Calculated properties

Formula & Symmetry & System & Theory & Remark & Result \\
\hline
adsorbate-free (10-10) surface of wurtzite-type ZnO & - & reaction SiH3* → SiH2* + H* (further dissociation; following SiH3(NiPr2) → SiH3* + NiPr2*; the grafted Si is bonded to one O of the surface), surface cell area 1.34 nm² & r²SCAN+rVV10 & - & ZPVE correction to the activation barrier -0.01 eV; ZPE correction to the reaction energy -0.04 eV \\
Si(100)-(2×1), with one OH and one H on each dimer, and every OH on the same side of the row & - & band of the Hf-O stretch of O bonded to Hf and Si (mixed with the motion of the slab's own bonds; Si-O stretch of O bonded to Hf and Si; one mode per cell) at the reacting site after the step O-H* + Hf(NEtMe)4 → O-Hf(NEtMe)3* + HNEtMe, 1.2 nm² cell & rev-vdW-DF2 & not checked against measurements; the product may have lower forms & IR intensity per cell from the dynamic dipole normal to the surface 6.9 km/mol \\
amorphous phase of GeSe & - & reaction Ge-Ge + H2 → Ge-H + H-Ge of one molecule with one Ge-Ge bond, at one 2.52 Å bond picked as typical, with the attacked Ge bonded to 4 Ge, and the leaving Ge to 2 Se and 2 Ge at angles of 85°, 114° and 120° to the bond & r²SCAN on r²SCAN+rVV10 geometries & barely checked against measurements; a learned potential made the glass; other bonds change too; probably about 0.2 eV too low, to judge by coupled cluster on molecules; the highest of 3 saddles & energy of the transition state with respect to the separated reactants (free molecule and glass) 1.48 eV; reaction barrier measured from the molecule's most stable state beside the bond 1.23 eV \\
clean RuAl(110) surface & - & ordered monolayer of the amine C8H19N (R-NH2 → RNH2*, R = octyl), 3.19 molecules/nm², 2 per cell & rev-vdW-DF2 & not checked against measurements; r2SCAN+rVV10's magnetism here may be an artefact & energy change per molecule on reaction of the gas with the uncoated surface (negative if energy is released) -1.71 eV; reaction energy per unit area relative to the uncoated surface and gas-phase molecules (negative = favorable) -5.5 eV/nm²; work function Φ of the uncoated substrate 4.96 eV \\
reaction Al(iPr-amd)I2* → AlI2* + iPr-amd* on Al/Cu-terminated θ-CuAl2(101) & - & iPr-amd: N,N'-diisopropylacetamidinate & RPBE//rev-vdW-DF2 & - & TS energy vs. gas-phase reactant 0.96 eV \\
third transition state in the aqueous cleavage of the Si-H bond of SiF3-H by HF2⁻ with NH4⁺ & - & 3 further explicit waters, etchant at 1 mol/L, its parts already together, associative path; at this point: Si-O breaks and H transfer & B3LYP-D4/C-PCM & - & length of the Si–H bond to the leaving group 1.468 angstrom; magnitude of the imaginary vibrational frequency 72 1/cm \\
uncovered (0001) face of ruthenium & - & band of the symmetric stretch of H bonded to Ru and Si (mixed with the antisymmetric stretch of H bonded to Ru and Si; 2 modes per cell) at the reacting site after the step SiH3(NiPr2) → SiH3* + NiPr2*, 1.0 nm² supercell & rev-vdW-DF2 & not checked against measurements; the product may have lower forms & IR intensity per cell from the dynamic dipole normal to the surface 9.2 km/mol \\
monoclinic ZrO2 & P21/c & vanadium (V, which isn't a vacancy) on Zr's site, charge -1, spin 1, about C1 symmetry, nucleus: V with 7 O at 2.02 to 2.33 Å, part of the defect and with the most spin & DD-PBE0 on HSE06 geometries & transition-metal guests' couplings missed their lab check; the orbital term is left out, and may be large & Fermi contact contribution to the ⁵¹V hyperfine coupling -139 MHz; axial anisotropy (A$_{∥}$ − A$_{iso}$)/2 of the ⁵¹V hyperfine tensor 22.4 MHz \\
amorphous 1:1:4 indium-gallium-zinc oxide & - & Zn atom (bonded to 4 O; 3.80 Å from the defect) at an O vacancy with one H 3.8 Å away (charge -1; as H on metal; the missing O was bonded to 1 In, 1 Ga and 2 Zn; the metals nearest to the vacant site are Zn at 1.6 Å, In at 1.6 Å, Zn at 2.1 Å, Zn at 2.4 Å and Ga at 2.9 Å) & r2SCAN meta-GGA & such values missed their lab check; a learned potential made the glass; it may ionize in a larger cell; metals trap two of the electrons, and in HSE06 such forms are almost never as stable as charge +1 & C_Q (e²qQ/h) of ⁶⁷Zn 19.1 MHz; asymmetry parameter η of the electric field gradient tensor 0.88 \\
supported Bi_4 cluster on 1L SnS$_{2}$ (1T polytype) & - & prior to any reaction with the substrate & r²SCAN+rVV10 & this method missed its lab check & E(heaped or upright) − E(flat-lying) -1.49 eV \\
clean InP(110) & - & reaction InMe3 → InMe2* + Me* (dissociative adsorption), surface cell area 1.47 nm² & rev-vdW-DF2//r²SCAN+rVV10 & not checked against measurements & reactant adsorption energy (negative if bound) -1.12 eV; reaction energy relative to the separated reactants -1.31 eV; reaction energy at the most stable site found, from separated reactants to product -1.44 eV \\
alpha-cristobalite SiO$_{2}$ (101) surface carrying 4.9 × 10¹⁴ single silanols/cm² & - & band of the O-H stretch of hydrogen-bonded OH bonded to Si and Ta (one mode per cell) at the reacting site before the step Ta-O-H* + HfCl4 → Ta-O-HfCl3* + HCl (earlier: TaCl5 binds at O-H and loses Cl as HCl, then H2O replaces the grafted group's Cl with OH, releasing HCl (four times)), 1.6 nm² supercell & rev-vdW-DF2 & such values missed their lab check in r2SCAN+rVV10 & harmonic frequency ω 3517 1/cm \\
amorphous In-Ga oxide (In:Ga = 2:1) & - & O atom (bonded to 2 In and 1 Ga; 3.36 Å from the defect) at an O vacancy (charge +2; the missing O was bonded to 3 In; nearest metals In at 2.3 Å, In at 2.6 Å, Ga at 2.9 Å, In at 3.3 Å and Ga at 3.4 Å) & r2SCAN meta-GGA & not checked against measurements; a learned potential made the glass; without the cell's charged background, about 0.2 eV higher per unit of positive charge; with the core hole its sign may differ & initial-state ΔBE(O 1s) vs. the O mean in the defect-free film -0.40 eV; initial-state O 1s core-level shift (CLS) from the same atom's binding energy in the pristine structure -0.01 eV \\
gaseous Rh(C2H5)(CO)4 & - & - & ωB97X-D3(BJ) & - & permanent dipole moment 0.24 D \\
zinc-blende SiGe & - & Co atom occupying a Si lattice site, an ordered alloy, charge -1, spin 1, about Cs symmetry, nucleus: Si with 4 Ge at 2.41 to 2.42 Å, 3.85 Å from the atom with the most spin, mean of 2 alike & PBEsol on HSE06 geometries & - & net spin within the atom's Voronoi cell -0.003 electrons \\
gaseous SnH2Me & - & name: dihydrido(methyl)tin & binary-encounter-Bethe (BEB) theory on Hartree-Fock orbitals with an ωB97M-V threshold & this method missed its lab check & maximum of the total ionization cross section σ$_{ion}$(E) for electron collisions 8.20 Å² \\